Calculated properties

LuGeS (P4/nmm) was studied in r²SCAN, where its cell volume per atom equals 19.7 A^3/atom.